{"compound": "Mo(PF3)2 adsorbed on the Si-terminated (112) surface of tetragonal MoSi2", "method": "r²SCAN+rVV10//rev-vdW-DF2", "remark": "the same calculation in rev-vdW-DF2 missed its lab check", "formation energy ΔEf with respect to solid molybdenum and gaseous HF, PH3 and H2 [eV]": -6.02}
{"compound": "O_i near the interfaces of the HfO2/SiO2/Si(001) stack", "system": "6.5 Å into the Si from interface 1, the upper (001) face of Si against SiO2, bonded to 2 Si at charge 0, Fermi level at the VBM of Si, against O2 molecules", "method": "HISS", "remark": "one site in one model; not converged with the cell's size; not checked against measurements", "ΔHf (q = 0) [eV]": -3.00}
{"compound": "single oxygen vacancy near the interface between (100)-oriented orthorhombic Hf0.5Zr0.5O2 and the amorphous SiO2 beneath it", "system": "3.0 Å into the orthorhombic Hf0.5Zr0.5O2 from interface 2, at a site bonded to 2 Hf + 1 Zr, Fermi level at the VBM of orthorhombic Hf0.5Zr0.5O2, against O2 molecules", "method": "r²SCAN", "remark": "one site in one model; not checked against measurements", "ΔHf (q = +2) [eV]": -0.83, "ΔHf (q = +1) [eV]": 2.59}
{"compound": "O_i near the a-HfO2/a-In3GaZn2O8 interface", "system": "2.8 Å into the amorphous HfO2 from interface 1, bonded to 3 Hf + 1 O at charge +2, bonded to 3 Hf at charge -2, Fermi level at the VBM of amorphous In3GaZn2O8, against O2 molecules", "method": "r²SCAN", "remark": "one site in one model; the defect moves or rebonds away from this site; not checked against measurements", "ΔHf (q = 0) [eV]": 0.61, "ΔHf (q = -1) [eV]": 0.92}